[DFT-PBEsol] tetragonal TiPd2 intermetallic (space group I4/mmm), under uniaxial strain of -1% in the [001] direction (remark: without LO-TO splitting): highest-frequency Γ mode without LO–TO splitting = 217 cm⁻¹
[DFT-PBEsol] Ti2VC (space group P63/mmc): formation enthalpy = -0.34 eV atom⁻¹
[r²SCAN+SOC] tetragonal Nb2Tl intermetallic (space group I4/mmm): average volume per atom = 19.5 Å³ per atom
[MACE-MPA-0 (machine-learned potential)] tetragonal Rh3CuNi4 intermetallic (space group P4/mmm): modulus of rigidity (Hill average) = 90.96 GPa, VRH-averaged elastic modulus E = 237.0 GPa, c11 = 333.2 GPa, c12 = 119.8 GPa, c13 = 164.8 GPa, c33 = 245.0 GPa